First-principles data

Formula	Space group	Case	Method	Bulk modulus [GPa]
orthorhombic Nd₂Zn₆SnGe₂	Amm2	-	r2SCAN meta-GGA	80
orthorhombic Sc₂TeSe₂	Immm	-	r2SCAN+rVV10	49
orthorhombic Pa₂Si₂O₉	Pmmn	-	r2SCAN meta-GGA	111
tetragonal ordered MgGe₀.₅Si₀.₅As₂	I4̄	-	r2SCAN+rVV10	64
Pd6PH3	Pmma	-	r2SCAN meta-GGA	172
monoclinic Ag₂CuO₄	P2₁	-	r2SCAN+U	85
monoclinic MgGaAlSiN₄	Pc	-	r2SCAN+rVV10	198
Ti2InN	P63/mmc	-	DFT (PBEsol)	151
cubic GaB₄O₆N	F4̄3m	spin-paired calculation	r2SCAN+U	275
tetragonal Pb₃Cu₂O₄	P4/mnc	-	r2SCAN+U	34
hexagonal YNb₃S₆	P6₃22	-	r2SCAN+rVV10	93
tetragonal NaCuGa₂Te₄	I4̄2m	-	r2SCAN meta-GGA	40
monoclinic K₂Ca₆Si₄O₁₅	P2/c	-	r2SCAN meta-GGA	99
orthorhombic RbBa₂GaTe₄	Pnma	-	r2SCAN+rVV10	25
orthorhombic CaPtRh₂O₆	Cmmm	-	r2SCAN meta-GGA	206
tetragonal Mg₄BeSe₅	I4̄	-	r2SCAN+rVV10	56
monoclinic SrLaC₄	C2/m	-	r2SCAN meta-GGA	73
cubic SiBC₂	F4̄3m	-	r2SCAN meta-GGA	127
Cs2Zn3Te4	Ibam	-	r2SCAN meta-GGA	21
hexagonal Ca₃Mg₆Ge₂Si₃	P6₃/m	-	r2SCAN meta-GGA	55
Fe7Ni5	Cmmm	-	r2SCAN meta-GGA	187
monoclinic Pb₄MgSe₅	C2/m	-	r2SCAN+rVV10	53
cubic Y₂CTe	Fd3̄m	-	r2SCAN meta-GGA	91
K2U3O9	P-3m1	-	r2SCAN meta-GGA	151